Simulation summary

compound	space group	case	functional	result
Ru3Zn	P-6m2	+2% biaxial strain in the (10-10) plane	HISS	N(E) within ~0.2 eV of EF 0.390 states/eV per atom; average band velocity magnitude at EF 7.159 10⁵ m/s; strain energy 18.61 meV atom⁻¹; half-trace of the in-plane stress tensor (compression negative) 10.65 GPa
Ti2WC2Si	P3m1	-	vdW-DF2	N(E) within ~0.4 eV of EF 0.454 states/eV per atom
SnGe3Si6	Imm2	+1.5% biaxial strain in the (100) plane	DFT-PBEsol	calculated bandgap 0.00 eV
wolframite-type scandium tantalate	-	-2% uniaxial strain along [010]	DFT (LDA)	strain energy 2.552 meV atom⁻¹; uniaxial stress σ (positive in tension) -3.283 GPa